First-principles data

SrPd2Ge2 (I4/mmm) was studied in r2SCAN, intrinsic part, bands filled at 300 K, where its spin Hall conductivity (r2SCAN) equals 57 ħ/e S/cm and its collinear spin Hall conductivity from r2SCAN with spins parallel to the spin current equals 92 ħ/e S/cm.
tetragonal Bi2Pd2Ca (P4/nmm) was studied in r2SCAN, intrinsic part, bands filled at 300 K, where its spin Hall conductivity (r2SCAN) equals 287 ħ/e S/cm and its collinear spin Hall conductivity from r2SCAN with spins parallel to the spin current equals 301 ħ/e S/cm.
Within r2SCAN, intrinsic part, bands filled at 300 K, orthorhombic PtPd2H2 (Immm) is found to have a spin Hall conductivity (r2SCAN) of 824 ħ/e S/cm and a collinear spin Hall conductivity from r2SCAN with spins parallel to the spin current of 112 ħ/e S/cm.